Computed values

Calculations on ordered Hf0.5Ti0.5C (space group P4/mmm, no. 123) with DFT (PBEsol) yield a density of states within about 0.2 eV of the Fermi level of 0.143 states/eV per atom, a shear modulus (Hill average) of 188.1 GPa, a Young's modulus (Hill average) of 452.9 GPa, an elastic constant C11 of 497.9 GPa, an elastic constant C12 of 155.1 GPa and an elastic constant C13 of 109.7 GPa. Calculations on ordered AlP0.5As0.5 (space group R3m, no. 160) with PET-OMAD-S (machine-learned potential) yield a bulk modulus of 76 GPa. With PET-OMat-S (machine-learned potential), we obtain for L10 FeNi (biaxial ε∥ = +1%, (001) plane) (remark: without LO-TO splitting) a highest zone-center phonon frequency of 280 cm⁻¹. Calculations on ordered Ti0.5Zr0.5C (space group P4/mmm, no. 123) with DFT (PBE) yield an elastic Debye temperature of 775.0 K. With rev-vdW-DF2, we obtain for Mo4SSeTe6 (space group P3m1, no. 156) (remark: doubtful: the gap is so narrow that the bands may be crossed or inverted) a calculated smallest direct gap of 0.390 eV. With DFT (PBEsol), we obtain for FePtCo6 (space group Cmcm) a net magnetic moment of 1.6 μB per atom. With DFT (PBE), we obtain for C5Ti4W (space group R-3m, no. 166) (uniaxial [0001] strain of +2%) a density of states within about 0.2 eV of the Fermi level of 0.222 states/eV per atom. With GFN1-xTB (tight binding), we obtain for ordered Si0.5Ge0.5 (space group Cm, no. 8) a hole mass (harmonic mean over directions) of 0.174 m_e. Calculations on cubic perovskite BaO3Ti (uniaxial [111] strain of -1.5%) with r2SCAN meta-GGA yield an energy relative to the unstrained cell of 3.184 meV/atom and a uniaxial stress, positive in tension of -4.987 GPa. Calculations on BN (space group F-43m, no. 216) with rev-vdW-DF2 yield an energy relative to the P63/mmc structure of -7.99 meV/atom. Calculations on CdHgS3Zn (space group P3m1, no. 156) (biaxial ε∥ = -1%, (0001) plane) with Stillinger-Weber (force field) yield an energy relative to the unstrained cell of 2.051 meV/atom and a mean in-plane stress, positive in tension of -1.436 GPa. With PET-MAD-S 1.6 (machine-learned potential), we obtain for Ga2Al3P4As (space group R3m) a shear modulus (Hill average) of 46.17 GPa, a Young's modulus (Hill average) of 115.4 GPa, an elastic constant C11 of 147.2 GPa, an elastic constant C12 of 45.68 GPa, an elastic constant C13 of 36.60 GPa and an elastic constant C33 of 158.0 GPa.